{"formula": "Y5S7", "sg": "No. 12", "case": "neutral sulfur vacancy (site 4 of 4), 36-site supercell", "xc": "DFT (r2SCAN)", "density of states N(E) averaged over approximately EF ± 0.4 eV [states/eV per atom]": 0.203}
{"formula": "ordered Ga0.75Al0.25Se", "sg": "No. 156", "case": "iodine incorporated on the selenium sublattice (site 5 of 8), 1-in-24 replacement", "xc": "DFT (LDA)", "remark": "doubtful: it includes the strain energy of another functional's geometry", "substitution energy E_sub [eV]": 1.18}
{"formula": "Hg3Cd3S5Te", "sg": "No. 8", "xc": "DFT (r2SCAN)", "computed largest Eg near the Fermi energy [eV]": 0.553, "computed energy of the lowest unoccupied state relative to the highest occupied state [eV]": 0.553}
{"formula": "(11-20) Al2In2NP3 surface", "sg": "No. 156", "case": "3.8 Å thick", "xc": "r2SCAN+D4", "electron affinity χ [eV]": 3.42}
{"formula": "MAX-phase GaTi2C", "case": "silicon incorporated on the carbon sublattice, dopant: Si, 25%", "xc": "PBEsol+SOC", "density of states N(E) averaged over approximately EF ± 0.4 eV [states/eV per atom]": 0.559}
{"formula": "(100) Ag2MgGeO4 surface", "sg": "No. 82", "case": "12.5 Å thick", "xc": "hybrid DFT (HSE06)", "computed energy band gap [eV]": 1.75}
{"formula": "AlFeNaH6", "sg": "No. 149", "case": "neutral aluminum antisite on the iron site, 72-site supercell", "xc": "hybrid DFT (HSE06)", "computed largest Eg near the Fermi energy [eV]": 3.331, "computed energy of the lowest unoccupied state relative to the highest occupied state [eV]": 0.000}
{"formula": "ZrY2O5", "sg": "No. 15", "case": "nitrogen incorporated on the oxygen sublattice (site 3 of 3), 1-in-20 replacement", "xc": "DFT-PBEsol", "computed energy of the lowest unoccupied state relative to the highest occupied state [eV]": 0.796}